First-principles data

CoO6Si2Zn (space group No. 15) by r²SCAN+U => mean Bader basin volume (Zn) 10.6 Å³, mean Bader basin volume (Co) 9.3 Å³, mean Bader basin volume (Si) 2.8 Å³, mean Bader basin volume (O) 14.1 Å³
NaIr4P12 (space group Im-3) by DFT (r2SCAN) => mean Bader basin volume (Na) 8.5 Å³, mean Bader basin volume (Ir) 17.4 Å³, mean Bader basin volume (P) 15.5 Å³
N3PPu3 (space group No. 148) by DFT (r2SCAN) => mean Bader basin volume (Pu) 19.8 Å³, mean Bader basin volume (P) 26.9 Å³, mean Bader basin volume (N) 13.8 Å³
MgO6TeZn2 (space group No. 15) by DFT (r2SCAN) => mean Bader basin volume (Mg) 4.9 Å³, mean Bader basin volume (Zn) 11.3 Å³, mean Bader basin volume (Te) 8.7 Å³, mean Bader basin volume (O) 14.8 Å³
SiTeTi (space group No. 129) by r²SCAN+rVV10 => mean Bader basin volume (Ti) 10.6 Å³, mean Bader basin volume (Si) 17.4 Å³, mean Bader basin volume (Te) 32.4 Å³
C6H7BrO4 (space group No. 2) by r²SCAN+rVV10 => mean Bader basin volume (C) 7.0 Å³, mean Bader basin volume (H) 5.6 Å³, mean Bader basin volume (O) 16.9 Å³, mean Bader basin volume (Br) 35.0 Å³
BaMg6Sr5 (space group No. 65) by DFT (r2SCAN) => mean Bader basin volume (Ba) 35.5 Å³, mean Bader basin volume (Sr) 26.0 Å³, mean Bader basin volume (Mg) 47.9 Å³
Heusler GeLiNi2 by DFT (r2SCAN) => mean Bader basin volume (Li) 2.8 Å³, mean Bader basin volume (Ni) 13.2 Å³, mean Bader basin volume (Ge) 15.1 Å³
AgAu2Pd (space group No. 123) by DFT (r2SCAN) => mean Bader basin volume (Pd) 15.2 Å³, mean Bader basin volume (Ag) 15.6 Å³, mean Bader basin volume (Au) 18.1 Å³
Pd8Zn (space group No. 139) by DFT (r2SCAN) => mean Bader basin volume (Pd) 15.2 Å³, mean Bader basin volume (Zn) 10.9 Å³
C10H24Mn2O14 (space group P-1) by r²SCAN+rVV10 => mean Bader basin volume (Mn) 10.5 Å³, mean Bader basin volume (H) 3.9 Å³, mean Bader basin volume (C) 7.0 Å³, mean Bader basin volume (O) 16.8 Å³
BiLa5Si2 (space group No. 140) by DFT (r2SCAN) => mean Bader basin volume (La) 28.4 Å³, mean Bader basin volume (Si) 30.3 Å³, mean Bader basin volume (Bi) 44.9 Å³
CaY (space group R-3m) by DFT (r2SCAN) => mean Bader basin volume (Ca) 25.5 Å³, mean Bader basin volume (Y) 49.3 Å³
C9H14N4O3 (space group No. 7) by r²SCAN+rVV10 => mean Bader basin volume (C) 7.6 Å³, mean Bader basin volume (H) 6.0 Å³, mean Bader basin volume (O) 15.5 Å³, mean Bader basin volume (N) 11.9 Å³
ordered LaSn0.25Si0.75 (space group No. 8) by DFT (r2SCAN) => mean Bader basin volume (La) 25.7 Å³, mean Bader basin volume (Sn) 32.8 Å³, mean Bader basin volume (Si) 27.9 Å³
CdCu2I4 (space group No. 111) by r²SCAN+rVV10 => mean Bader basin volume (Cu) 16.8 Å³, mean Bader basin volume (Cd) 22.6 Å³, mean Bader basin volume (I) 42.5 Å³
CuOScTe (space group No. 129) by DFT (r2SCAN) => mean Bader basin volume (Cu) 13.4 Å³, mean Bader basin volume (Sc) 10.0 Å³, mean Bader basin volume (O) 12.3 Å³, mean Bader basin volume (Te) 31.5 Å³
Ca2PaSe6Tl3 (space group No. 12) by r²SCAN+rVV10 => mean Bader basin volume (Tl) 30.9 Å³, mean Bader basin volume (Ca) 14.0 Å³, mean Bader basin volume (Pa) 20.0 Å³, mean Bader basin volume (Se) 34.8 Å³
AsCrSe3 (space group No. 62) by r²SCAN+rVV10 => mean Bader basin volume (Cr) 10.6 Å³, mean Bader basin volume (As) 20.7 Å³, mean Bader basin volume (Se) 27.1 Å³
Na3O3Sb (space group No. 217) by DFT (r2SCAN) => mean Bader basin volume (Na) 8.6 Å³, mean Bader basin volume (Sb) 25.0 Å³, mean Bader basin volume (O) 18.3 Å³
MoMn2Ni9 (space group P4/mmm) by DFT (r2SCAN) => mean Bader basin volume (Mo) 12.8 Å³, mean Bader basin volume (Mn) 10.2 Å³, mean Bader basin volume (Ni) 11.5 Å³
F19Mn12O5 (space group No. 1) by r²SCAN+U => mean Bader basin volume (Mn) 9.2 Å³, mean Bader basin volume (O) 14.1 Å³, mean Bader basin volume (F) 13.3 Å³
Al2As2CaO7 (space group No. 155) by DFT (r2SCAN) => mean Bader basin volume (Ca) 13.0 Å³, mean Bader basin volume (Al) 3.5 Å³, mean Bader basin volume (As) 18.1 Å³, mean Bader basin volume (O) 16.7 Å³
B2N3Ni2Y3 (space group No. 139) by DFT (r2SCAN) => mean Bader basin volume (Y) 12.8 Å³, mean Bader basin volume (Ni) 11.9 Å³, mean Bader basin volume (B) 6.7 Å³, mean Bader basin volume (N) 14.8 Å³
HfGa3 (space group I4/mmm) by DFT (r2SCAN) => mean Bader basin volume (Hf) 14.8 Å³, mean Bader basin volume (Ga) 17.3 Å³
Br2FIn (space group No. 71) by r²SCAN+rVV10 => mean Bader basin volume (In) 13.6 Å³, mean Bader basin volume (Br) 35.9 Å³, mean Bader basin volume (F) 16.0 Å³
CuO6PdTe (space group No. 15) by r²SCAN+U => mean Bader basin volume (Cu) 9.6 Å³, mean Bader basin volume (Pd) 10.7 Å³, mean Bader basin volume (Te) 8.6 Å³, mean Bader basin volume (O) 11.9 Å³
Y3Rh4Zn4 (space group Immm) by DFT (r2SCAN) => mean Bader basin volume (Y) 15.2 Å³, mean Bader basin volume (Rh) 23.4 Å³, mean Bader basin volume (Zn) 14.8 Å³
CoPt6Cu (space group P4/mmm) by DFT (r2SCAN) => mean Bader basin volume (Co) 9.6 Å³, mean Bader basin volume (Pt) 16.0 Å³, mean Bader basin volume (Cu) 9.9 Å³
Pd2Y4Zn (space group No. 166) by DFT (r2SCAN) => mean Bader basin volume (Y) 18.2 Å³, mean Bader basin volume (Pd) 36.4 Å³, mean Bader basin volume (Zn) 24.4 Å³
TlCd2NpO6 (space group R3) by DFT (r2SCAN) => mean Bader basin volume (Tl) 25.0 Å³, mean Bader basin volume (Cd) 15.2 Å³, mean Bader basin volume (Np) 13.5 Å³, mean Bader basin volume (O) 14.5 Å³
Mg5Rh2Pt (space group Pbam) by DFT (r2SCAN) => mean Bader basin volume (Mg) 5.9 Å³, mean Bader basin volume (Rh) 33.5 Å³, mean Bader basin volume (Pt) 33.3 Å³